Calculated properties

crystal & space group & method & bulk modulus [GPa] \\
\hline
Al$_{2}$CoRu & P4mm & MACE-MPA-0 (machine-learned potential) & 187 \\